r2SCAN gives the recoil ejection of Cl from the surface of α-quartz SiO₂(0001) with 9.7 nm⁻² of geminal silanols and 4.2 nm⁻² of added HCl (kick along the outward normal to the Cl atom, which has no covalent bonds to the surface and lies 1.03 Å below the highest atom, 1.44 nm² cell at 0 K) a Cl-H distance at its nearest contact with the surface (before the kick) of 1.91 Å and a Bader charge on the kicked Cl atom before the kick of -0.69 e.